DFT results

1. ordered Si0.75Ge0.25C (Amm2): GFN1-xTB (tight binding) volume 12.1 Å^3/atom